Cs2PbCl2At2 in I4/mmm, neutral Pb vacancy, 35-atom cell by hybrid DFT (HSE06) (remark: doubtful) → net spin moment of the cell 2 μB